First-principles data

## formation of Al(CH3CH(CH2)CH3)2* and Cl* from Al(CH3CH(CH2)CH3)2Cl* on the Al3Ta(110) slab terminated by Al atoms
rev-vdW-DF2 results
stretched Al-Cl bond length in the TS geometry (bond breaking): 3.85 Å
absolute value of the transition-state imaginary frequency, frozen slab: 20 1/cm
net atomic Bader charges summed over the adsorbate in the transition state: -1.11 e
zero-point energy correction to the forward activation energy: -0.01 eV

## Al(CH3)2BrCl* → Al(CH3)2Br* + Cl* on Al/Sc-terminated Al3Sc(111)
rev-vdW-DF2 results
stretched Al-Cl bond length in the TS geometry (bond breaking): 2.60 Å
absolute value of the transition-state imaginary frequency, frozen slab: 52 1/cm
net atomic Bader charges summed over the adsorbate in the transition state: -0.85 e
zero-point energy correction to the forward activation energy: 0.00 eV

## AlCl2* → AlCl* + Cl* on Al/Ir-terminated IrAl(110)
rev-vdW-DF2 results
stretched Al-Cl bond length in the TS geometry (bond breaking): 2.67 Å
absolute value of the transition-state imaginary frequency, frozen slab: 100 1/cm
net atomic Bader charges summed over the adsorbate in the transition state: 0.49 e
zero-point energy correction to the forward activation energy: -0.01 eV

## the reaction Al(CH3CH(CH2)CH3)3Cl* → Al(CH3CH(CH2)CH3)3* + Cl* on Al/Ni-terminated NiAl(110)
rev-vdW-DF2 results
stretched Al-Cl bond length in the TS geometry (bond breaking): 4.03 Å
absolute value of the transition-state imaginary frequency, frozen slab: 15 1/cm
net atomic Bader charges summed over the adsorbate in the transition state: -0.88 e
zero-point energy correction to the forward activation energy: -0.02 eV

## AlCl_ads → Al_ads + Cl_ads on the (110) surface of molybdenum
rev-vdW-DF2 results
stretched Al-Cl bond length in the TS geometry (bond breaking): 2.33 Å
absolute value of the transition-state imaginary frequency, frozen slab: 9 1/cm
net atomic Bader charges summed over the adsorbate in the transition state: -0.03 e
zero-point energy correction to the forward activation energy: -0.01 eV

## *Al(CH3)2Cl2 → *Al(CH3)2Cl + *Cl on Al3Ti(110) (Al-terminated)
rev-vdW-DF2 results
remark: the saddle is mainly another motion than the bond's breaking
stretched Al-Cl bond length in the TS geometry (bond breaking): 2.52 Å
absolute value of the transition-state imaginary frequency, frozen slab: 69 1/cm
net atomic Bader charges summed over the adsorbate in the transition state: -1.02 e
zero-point energy correction to the forward activation energy: -0.01 eV

## loss of one Cl ligand from Al(CH3CH(CH2)CH3)Cl2* to form Al(CH3CH(CH2)CH3)Cl* and Cl* on RuAl(100) with Al termination
rev-vdW-DF2 results
stretched Al-Cl bond length in the TS geometry (bond breaking): 3.85 Å
absolute value of the transition-state imaginary frequency, frozen slab: 15 1/cm
net atomic Bader charges summed over the adsorbate in the transition state: -0.53 e
zero-point energy correction to the forward activation energy: -0.01 eV